DFT results

Formula  Space group  System  experimental value  Method  Remark  Result
BiAsO3  Pc  -  -  r²SCAN, of the electrons alone, at long wavelengths  -  birefringence 0.115; refractive index 2.200
PbTi3O7  P21/m  -  -  r²SCAN  -  electronic permittivity by r2SCAN 5.88
Ca7Nb8O24  Pm  -  -  r²SCAN  -  bulk modulus 173 GPa
Ti5Ge2N8  R-3m  -  -  r²SCAN, for the best-conducting or the mean polarisation  -  energy of the lowest plasmon for the best-conducting or the mean polarisation 1.98 eV
RuP4  C2/c  -  RuP4 (r (CdP4 type), P21/c): density 4.86 g/cm³ (298 K, X-ray density)  r²SCAN  -  density 4.82 g/cm³; energy above competing phases 18 meV/atom; cohesive energy 4.48 eV/atom
OsW2Te4  P1  -  -  AMSET without the carriers' screening of phonons (r²SCAN's bands fitted to HSE06's, with spin-orbit coupling)  -  mobility of electrons at 600 K by AMSET 46 cm²/(V s); peak power factor with electrons at 600 K by AMSET 22.4 μW/(cm K²); Seebeck coefficient with 10¹⁹ electrons per cm³ at 600 K by AMSET -432 μV/K; peak figure of merit with electrons at 600 K for an assumed lattice 1.06; mobility of electrons at 600 K by AMSET along the second-best axis 47 cm²/(V s); rate at which polar phonons scatter electrons in the pure crystal at 600 K 16.8 per ps
Cs2ZnSnS4  C2/c  -  -  HSE06  -  computed least direct gap 2.57 eV
Na5Ca4(AsO4)4F  I-4  -  -  PBEsol, at 300 K with vibrations  -  volume at 300 K with vibrations by PBEsol 13.39 Å³ per atom
Zn3GaO3N  P3m1  temperature: 300  -  Boltzmann equation in r²SCAN  -  mean lattice thermal conductivity in r2SCAN at 300 K 43.2 W/(m K); lattice thermal conductivity in its worst direction at 300 K by the Boltzmann equation in r2SCAN 33.75 W/(m K); ratio of the best direction's lattice thermal conductivity to the worst's at 300 K by the Boltzmann equation in r2SCAN 1.42; mean width of the phonons, as a share of their frequency, at 300 K by the Boltzmann equation in r2SCAN 0.76 %; share of the lattice thermal conductivity that is tunnelling between modes at 300 K by the Boltzmann equation in r2SCAN 0.34 %
GeSb2Te  P63mc  (0001) face  -  r²SCAN+rVV10  -  surface energy 0.19 J/m²
rock-salt SnAs  Fm-3m  -  -  r²SCAN  -  shear modulus 43 GPa; Young's modulus 108 GPa
Ta2WB2  P4/mbm  (110) surface  -  r²SCAN  -  surface energy 3.78 J/m²
Fr2CsH3  P-3m1  -  -  r²SCAN  -  volume 33.8 Å³ per atom
NaLi2Ga  Fm-3m  -  -  r²SCAN  -  net magnetic moment 0.00 μB per atom
La3AlTe6  Cmc21  temperature: 900, bands: hse06, carriers: holes, doping: 19  -  strained cells' levels (r²SCAN, without spin-orbit coupling)  -  holes' deformation potential 2.0 eV
NiPtO3  R-3  temperature: 300  -  Boltzmann equation in the hybrid HSE06  without scattering by spins  mean lattice thermal conductivity at 300 K by the Boltzmann equation in HSE06 24.43 W/(m K); lattice thermal conductivity in its worst direction at 300 K by the Boltzmann equation in HSE06 16.29 W/(m K); ratio of the best direction's lattice thermal conductivity to the worst's at 300 K by the Boltzmann equation in HSE06 1.75
Zr6N7  R-3  (3-2-12) face  -  r²SCAN  -  surface energy 1.37 J/m²
InSbSeS2  R-3m  -  -  r²SCAN+rVV10  -  net magnetic moment 0.00 μB per atom
Pb2LaAl3O8  Pn-3m  -  -  r²SCAN  -  electronic permittivity by r2SCAN 3.62
NaAu3Ga4S8  Pbam  -  -  r²SCANh  -  net magnetic moment 0.00 μB per atom
PbCu2O4  I41/a  -  -  r²SCAN+U  -  formation energy -0.91 eV per atom
Tm(OH)2Cl  Pnma  -  -  r²SCAN+D4  -  lattice thermal conductivity along a at 300 K by the Boltzmann equation in r2SCAN 2.23 W/(m K); lattice thermal conductivity along b at 300 K by the Boltzmann equation in r2SCAN 8.58 W/(m K); lattice thermal conductivity along c at 300 K by the Boltzmann equation in r2SCAN 4.86 W/(m K); share of the heat-carrying phonons' scattering that is by four-phonon collisions at 300 K by the Boltzmann equation in r2SCAN 10.0 %; free path beyond which half of the heat is carried at 300 K by the Boltzmann equation in r2SCAN 22.8 nm; mean lattice thermal conductivity with one isotope of each element at 300 K by the Boltzmann equation in r2SCAN 5.29 W/(m K)
AlGe2Si2As  Pmn21  temperature: 300  -  r²SCAN+rVV10  -  lattice thermal conductivity along c at 300 K by the Boltzmann equation in r2SCAN 70.21 W/(m K); rise in the lattice thermal conductivity in r2SCAN with dispersion forces at 300 K with one isotope of each element 19.0 %
YTcRu  Cmcm  (112) face  -  r²SCAN  -  work function 3.29 eV